Calculated properties

| Compound | Symmetry | Case | Theory | Calculated bandgap of the junction crystal including SOC [eV] |
|---|---|---|---|---|
| InGeCl3 | R3c, rhombohedral | - | HSE06 with spin-orbit coupling, on the junction's k-mesh | 4.30 |
| LiCuIn2Te4 | I-4, tetragonal | - | HSE06 with spin-orbit coupling, on the junction's k-mesh | 1.26 |
| chalcopyrite MgSnAs2 | - | - | HSE06 with spin-orbit coupling, on the junction's k-mesh | 1.16 |
| chalcopyrite MgSiP2 | I-42d, tetragonal | - | HSE06 with spin-orbit coupling, on the junction's k-mesh | 1.96 |
| h-GaTe | - | donors: 10, acceptors: 10, bias: 0.8 | HSE06 with spin-orbit coupling, on the junction's k-mesh | 0.76 |
| LiSi2P3 | Cc | - | HSE06 with spin-orbit coupling, on the junction's k-mesh | 1.46 |
| ilmenite-type AgSbO3 | - | - | HSE06 with spin-orbit coupling, on the junction's k-mesh | 1.79 |
| Hg3In2Se6 | R3 | - | HSE06 with spin-orbit coupling, on the junction's k-mesh | 0.82 |
| Rb2PbO2 | P-1, triclinic | - | HSE06 with spin-orbit coupling, on the junction's k-mesh | 2.70 |
| ordered Mg0.25Cd0.75S | P-43m, cubic | - | HSE06 with spin-orbit coupling, on the junction's k-mesh | 2.67 |
| ordered MgSn0.5Ge0.5N2 | Pmn21, orthorhombic | plane: (1 0 0), donors: 10, acceptors: 10, bias: 0.6, permittivity: 11.7 | HSE06 with spin-orbit coupling, on the junction's k-mesh | 2.73 |
| CaS3 | Aea2, orthorhombic | plane: (0 0 1), donors: 10, acceptors: 10, bias: 0.3, permittivity: 9.74 | HSE06 with spin-orbit coupling, on the junction's k-mesh | 1.84 |
| CuZn3InS5 | P1, triclinic | - | HSE06 with spin-orbit coupling, on the junction's k-mesh | 2.18 |
| Mg4HgS5 | R3m | - | HSE06 with spin-orbit coupling, on the junction's k-mesh | 2.27 |
| AlSiP | P3m1, trigonal | donors: 5, acceptors: 5, bias: 0.3 | HSE06 with spin-orbit coupling, on the junction's k-mesh | 1.62 |
| Mg2PtO4 | Imma, orthorhombic | plane: (1 0 0), donors: 5, acceptors: 5, bias: 0.3, permittivity: 2 | HSE06 with spin-orbit coupling, on the junction's k-mesh | 2.96 |
| stannite Cu2CdSiTe4 | I-42m, tetragonal | - | HSE06 with spin-orbit coupling, on the junction's k-mesh | 1.07 |
| ZnInAsSe | R3m | - | HSE06 with spin-orbit coupling, on the junction's k-mesh | 0.89 |